Computed values

crystal  space group  theory  computed direct gap Eg^dir [eV]
monoclinic BaPbLaI7  C2/m  DFT-HSE06  3.58